CO adsorbed on an aluminum-terminated γ-TiAl(110) slab
functional: RPBE//rev-vdW-DF2
remark: the same calculation in rev-vdW-DF2 missed its lab check on binding energies
harmonic ΔG_ads at 200 °C, 10 Pa: 0.31 eV
harmonic ΔG_ads at 300 °C, 10 Pa: 0.55 eV
harmonic ΔG_ads at 400 °C, 10 Pa: 0.80 eV

bixbyite In2O3, S incorporated on the O sublattice, neutral, 1e20 defects/cm³
functional: PBEsol (partly with r2SCAN force constants) + T-matrix and Boltzmann transport
remark: the same calculation in r2SCAN missed its lab check
decrease in the lattice contribution to the thermal conductivity at room temperature: 10 %
defect contribution to the thermal resistivity at room temperature: 8.9 m K/kW

wurtzite AlN alloyed with Mg and Hf at 12.5% and 12.5% of the cation sites, respectively, stress-free, one quasi-random Al36Mg6Hf6N48 cell, single domain
functional: DFT-LDA
remark: not checked against measurements
elastic constant C11: 328 GPa
elastic constant C12: 148 GPa
elastic constant C13: 127 GPa
elastic constant C33: 230 GPa
elastic constant C44: 103 GPa

phosphosilicate glass with one P to eight Si (modelled as Si32P4O74), reaction P=O + H2O → P(OH)-OH of one molecule with one P=O bond, at one 1.45 Å bond picked for a low transition state and for a low product, with the attacked P bonded to 4 O, and the double bond's O to 1 P, before the molecule comes
functional: r2SCAN+rVV10
remark: the glass is a bond-switching model
partial charge of the attacked phosphorus from Bader analysis: 3.76 e
Bader charge on the O atom of the double bond: -1.44 e

TiI4 adsorbed on the clean TiN(100) surface, coverage 0.86 per nm², intact
functional: r2SCAN+rVV10 in VASP
remark: this method missed its lab check
energy of adsorption, negative when adsorption is favorable: -4.43 eV

clean W(110), pentakis(dimethylamido)tantalum adsorbed on a full inhibitor layer of butanethiol (bound by BuSH → C4H9* + S* + ½ H2; 2.7 per nm²), 1.48 nm² cell, gas at 10 Pa
functional: transition-state theory on optB88-vdW//r2SCAN+rVV10
remark: not checked against measurements; with estimated vibrations
log10 of the equilibrium fractional coverage by the intact molecule at 250 °C, ignoring reactions: -5.5

pseudomorphic Zn/Mo(110), 3 monolayers
functional: r2SCAN+rVV10
vacuum level relative to the Fermi level: 4.58 eV
minimum first-layer–substrate Mo distance: 2.69 angstrom
atoms-in-molecules (AIM) charge per atom of the first layer: -0.07 e
magnitude of the Hirshfeld spin moment per top-layer atom: 0.00 μB

an isolated pair of neutral O and Ar atoms, lowest electronic state found, spin-unrestricted
functional: scalar-relativistic PBE0
remark: unlike r2SCAN's
net number of unpaired electrons at 0.2 Å: 0.00
net number of unpaired electrons at 0.25 Å: 0.00
net number of unpaired electrons at 0.3 Å: 0.00
net number of unpaired electrons at 0.35 Å: 0.00

ZrCl adsorbed on Si-terminated ZrSi2(021) (axes c < a < b)
functional: RPBE//rev-vdW-DF2
remark: the same calculation in rev-vdW-DF2 missed its lab check
E_f [reference phases: Zr(s), HCl(g), H2(g)]: -2.56 eV

c-BAs, Al incorporated on the B sublattice, neutral, 1e20 defects/cm³
functional: PBEsol (partly with r2SCAN force constants) + T-matrix and Boltzmann transport
remark: the same calculation in r2SCAN missed its lab check
κ_L (300 K, defect mass perturbation only): 816 W/(m K)
LTC at room temperature with the defect modelled solely by changes in interatomic force constants: 194 W/(m K)

Ag_5 on clean W-terminated WC(0001), lowest form found, unreacted with the surface
functional: DFT (PBEsol)
remark: the same calculation in r2SCAN+rVV10 missed its lab check; a larger cell may hold a lower, longer shape
E_detach (one atom to an isolated adatom): 0.24 eV

gas-phase reaction RhCp(cod) + H2 → RhH(cod) + CpH, cod: 1,5-cyclooctadiene
functional: PBE0-D3(BJ)
remark: not checked against measurements; the saddle lies below the separated products; oxidative addition wasn't searched
single-step enthalpy of the transition state relative to separated reactants at 298 K: 139.7 kJ mol⁻¹
entropy change from separated reactants to the transition state of one step (298 K, 1 bar): -120 J/(mol K)

amorphous In-Zn oxide (In:Zn = 2:1), O atom (bonded to 3 In and 1 Zn; 2.77 Å from the defect) at interstitial H (charge -1; as a hydroxyl; nearest metals Zn at 2.3 Å, Zn at 2.5 Å, In at 2.7 Å, In at 2.9 Å and In at 2.9 Å)
functional: r2SCAN meta-GGA
remark: not checked against measurements; a learned potential made the glass; it may ionize in a larger cell; metals trap two of the electrons, and in HSE06 such forms are almost never as stable as charge +1; includes a lasting rearrangement of the glass; without the cell's charged background, about 0.2 eV higher per unit of positive charge; with the core hole its sign may differ
O 1s BE shift (initial state only) vs. mean O BE of the defect-free film: 0.08 eV
O 1s binding energy shift in the initial-state approximation, relative to the same atom without the defect: 0.30 eV

SiC in F-43m, In on Si's site at the intrinsic stacking fault on (111), charge -1, relative to its site in the bulk on the polar fault's lower-energy side
functional: PBEsol on rescaled r2SCAN geometries (VASP)
remark: not checked against measurements; uncertain by about 0.01 eV from the potential step across the fault
site energy ΔE in a hexagonal (h) stacking environment, 0.3 Å from the centre of the planar defect towards the cation-terminated face: 0.057 eV
relative energy of the site in a hexagonally stacked layer 2.2 Å from the fault centre towards the anion-terminated face: -0.038 eV

NiCl2(10-14), reaction Ni* + 2 Cl* + SMe2(g) → Ni vacancy + NiCl2(SMe2)(g) at a top Ni atom (originally bonded to 5 Cl), 1.44 nm² cell
functional: ωB97M-V//r2SCAN+rVV10
remark: not checked against measurements
energy change of the overall reaction per etched atom: 2.34 eV

CH3N(CH)CH adsorbed on Al/Ir-terminated IrAl(110)
functional: RPBE//rev-vdW-DF2
remark: the same calculation in rev-vdW-DF2 missed its lab check
formation energy relative to CH4(g), NH3(g) and H2(g): 3.98 eV